Computed values

## tetragonal PdPt14Ru (space group P4/mmm, no. 123), neutral Ru(Pt) (site 2 of 5), simulation box of 32 atoms
PBEsol results
density of states within about 0.4 eV of the Fermi energy: 1.473 states/eV per atom

## orthorhombic AlPtMo5Ti (space group Pmm2, no. 25)
r²SCAN-L results
ΔHf: -0.23 eV/atom